Simulation summary

* tetragonal HgMgSe2 in P-4m2: r²SCAN+rVV10 number of 5d electrons per mercury atom in filled states 10, occupied Hg 5d band centre relative to the VBM -6.15 eV, number of 4p electrons per selenium atom in filled states 5.2, occupied Se 4p band centre relative to the VBM -1.97 eV
* monoclinic Pu3CeBa4O12 in Cm: r²SCAN+U number of 5p electrons per barium atom in filled states 5.9, occupied Ba 5p band centre relative to the VBM -12.33 eV, number of 5d electrons per cerium atom in filled states 1.5, occupied Ce 5d band centre relative to the VBM -3.65 eV, number of 4f electrons per cerium atom in filled states 0.9, occupied Ce 4f band centre relative to the VBM -2.34 eV
* SrCa2Ni in Cmcm: r²SCAN+rVV10 number of 3d electrons per nickel atom in filled states 9.2, band center ε_3d − E_F of occupied Ni states -1.33 eV
* W2B3 in Imm2: r2SCAN meta-GGA number of 5d electrons per tungsten atom in filled states 4.9, band center ε_5d − E_F of occupied W states -4.39 eV, number of 2p electrons per boron atom in filled states 2.5, band center ε_2p − E_F of occupied B states -5.98 eV
* Y2IrCu3Ge4 in P-4m2: r2SCAN meta-GGA number of 4s electrons per germanium atom in filled states 1.4, band center ε_4s − E_F of occupied Ge states -9.23 eV, number of 4p electrons per germanium atom in filled states 3.1, band center ε_4p − E_F of occupied Ge states -3.79 eV
* triclinic GaSe2 in P1: r²SCAN+rVV10 number of 4s electrons per gallium atom in filled states 1.1, occupied Ga 4s band centre relative to the VBM -6.92 eV, number of 4p electrons per gallium atom in filled states 1.7, number of 4p electrons per selenium atom in filled states 4.3, occupied Se 4p band centre relative to the VBM -2.74 eV
* monoclinic CsInF4·2H2O in C2/c: r2SCAN meta-GGA number of 2p electrons per oxygen atom in filled states 5.0, occupied O 2p band centre relative to the VBM -2.64 eV, number of 1s electrons per hydrogen atom in filled states 0.3, occupied H 1s band centre relative to the VBM -5.73 eV, number of 2p electrons per fluorine atom in filled states 5.7, occupied F 2p band centre relative to the VBM -1.10 eV
* monoclinic SnIn2LaTe4 in P2/m: r²SCAN+rVV10 number of 5s electrons per tin atom in filled states 1.9, band center ε_5s − E_F of occupied Sn states -6.12 eV, number of 5p electrons per tin atom in filled states 1.9, number of 5s electrons per tellurium atom in filled states 1.7, band center ε_5s − E_F of occupied Te states -11.12 eV, number of 5p electrons per tellurium atom in filled states 4.3
* rhombohedral CeLi8O6 in R-3: r2SCAN meta-GGA number of 5d electrons per cerium atom in filled states 1.6, occupied Ce 5d band centre relative to the VBM -2.21 eV, number of 4f electrons per cerium atom in filled states 0.9, occupied Ce 4f band centre relative to the VBM -0.75 eV, number of 2p electrons per oxygen atom in filled states 5.2, occupied O 2p band centre relative to the VBM -1.24 eV
* monoclinic Nb4U4Cs2O23 in Cm: r2SCAN meta-GGA number of 5p electrons per cesium atom in filled states 6.0, occupied Cs 5p band centre relative to the VBM -6.22 eV, number of 6d electrons per uranium atom in filled states 1.6, occupied U 6d band centre relative to the VBM -3.31 eV, number of 5f electrons per uranium atom in filled states 2.6, occupied U 5f band centre relative to the VBM -1.83 eV
* Au7Al2Sn2 in P-1: r2SCAN meta-GGA number of 5d electrons per gold atom in filled states 9.7, band center ε_5d − E_F of occupied Au states -4.98 eV, number of 3p electrons per aluminum atom in filled states 2.4, band center ε_3p − E_F of occupied Al states -4.36 eV, number of 5s electrons per tin atom in filled states 1.7, band center ε_5s − E_F of occupied Sn states -6.90 eV
* rhombohedral Cr2SrBaO8 in R-3: r2SCAN meta-GGA number of 5p electrons per barium atom in filled states 5.9, occupied Ba 5p band centre relative to the VBM -9.91 eV, number of 3d electrons per chromium atom in filled states 3.9, occupied Cr 3d band centre relative to the VBM -3.31 eV, number of 2p electrons per oxygen atom in filled states 4.8, occupied O 2p band centre relative to the VBM -1.71 eV
* Sr2Pb2HoCu3O8 in P4/mmm: r²SCAN+U number of 3d electrons per copper atom in filled states 9.3, occupied Cu 3d band centre relative to the VBM -3.56 eV, number of 2p electrons per oxygen atom in filled states 5.1, occupied O 2p band centre relative to the VBM -2.91 eV
* cubic Sc in Fm-3m: r2SCAN meta-GGA number of 3d electrons per scandium atom in filled states 1.8, band center ε_3d − E_F of occupied Sc states -0.95 eV
* orthorhombic Ga2In2Pd3 in Immm: r2SCAN meta-GGA number of 4d electrons per palladium atom in filled states 9.3, band center ε_4d − E_F of occupied Pd states -3.61 eV, number of 5s electrons per indium atom in filled states 1.0, band center ε_5s − E_F of occupied In states -6.46 eV, number of 5p electrons per indium atom in filled states 2.0, band center ε_5p − E_F of occupied In states -3.77 eV
* trigonal Cr2FeAgO8 in P-3m1: r²SCAN+U number of 4d electrons per silver atom in filled states 9.9, occupied Ag 4d band centre relative to the VBM -1.00 eV, number of 3d electrons per iron atom in filled states 5.6, occupied Fe 3d band centre relative to the VBM -6.43 eV, number of 3d electrons per chromium atom in filled states 3.9, occupied Cr 3d band centre relative to the VBM -4.40 eV